{"formula": "reactant complex of the gas-phase oxidative addition Rh(EtCp)(CO) + CH3OH → RhH(CH3O)(EtCp)(CO)", "case": "singlet", "xc": "PW6B95-D3(BJ)//ωB97X-D3(BJ)", "remark": "not checked against measurements", "enthalpy at 298 K relative to the separated reactants [kJ/mol]": -73.6}